[PBEsol on HSE06 geometries] c-diindium trioxide, In-site vacancy (VIn), charge +1, spin 1, on the In site with 6 O at a mean 2.19 Å, about C1 symmetry, nucleus: In with 6 O at 2.13 to 2.20 Å, 2.17 Å from the atom with the most spin (remark: a lower, rearranged state exists; the state is in doubt): NQCC of ¹¹⁵In = -114 MHz, N↑ − N↓ in the atom's Voronoi cell = -0.002 electrons